Computed values

Task: estimate the r²SCAN result for Ba3InGa4 (C2/m, No. 12).
Answer: absorption of a small sphere in water (400 to 700 nm) 23 μm²/μm³ and absorption of a small sphere in water (700 to 1350 nm) 7.7 μm²/μm³

Q: What does r2SCAN+rVV10 give for Ca2AtCl3 (C2/m)?
A: The field gradient Vzz (At) is 13.4 ×10²¹ V/m² and the field gradient's asymmetry (At) is 0.87.

Q: What does r²SCAN give for Cr2PdAu6 (C2/m, No. 12)?
A: The formation energy is -0.12 eV per atom.

Task: estimate the r²SCAN result for Zr5H8 (I4/m, No. 87).
Answer: interband ε2 (0.5 eV) 37, interband ε2 (0.75 eV) 29, interband ε2 (1 eV) 27, interband ε2 (1.25 eV) 26, interband ε2 (1.5 eV) 21 and interband ε2 (2 eV) 16